{"compound": "monoclinic KMnO2", "space_group": "#12", "method": "r2SCAN+rVV10", "density [g/cm³]": 4.10, "energy above competing phases [meV/atom]": 18, "cohesive energy [eV/atom]": 4.54}
{"compound": "orthorhombic NSCl", "space_group": "#71", "method": "r2SCAN+rVV10", "energy of formation [eV/atom]": 0.45}
{"compound": "Y(OH)S", "space_group": "P21/m", "method": "HSE06", "calculated band gap [eV]": 3.66}
{"compound": "orthorhombic Tm3Pd4Zn4", "space_group": "#71", "method": "PBE", "density [g/cm³]": 9.58, "states at Fermi level [per eV per atom]": 0.43}
{"compound": "monoclinic Hg2OBr", "space_group": "#15", "method": "HSE06", "calculated band gap [eV]": 2.47}
{"compound": "hexagonal LiPrPb6", "space_group": "#194", "method": "r2SCAN", "density [g/cm³]": 9.90, "energy above competing phases [meV/atom]": 20, "states at Fermi level [per eV per atom]": 0.48}
{"compound": "BaMnAsF", "space_group": "P4/nmm", "method": "r2SCAN+rVV10", "volume [Å³/atom]": 21.5}
{"compound": "orthorhombic YPt2Ga", "space_group": "#63", "method": "r2SCAN", "density [g/cm³]": 12.65, "cohesive energy [eV/atom]": 5.71, "states at Fermi level [per eV per atom]": 0.434}